compound, space group, case, method, remark, magnetic moment per atom [μB/atom]
CuCrO2, R-3m, at 6 GPa, optB88-vdW, doubtful: the cell isn't fully relaxed, 0.2
orthorhombic LiV2O5, Pmmn, -, PBEsol, -, 0.1
triclinic MnZnO2, P1, -, PBE, -, 0.0
V3SnS8, -, sheet, PBEsol, -, 0.2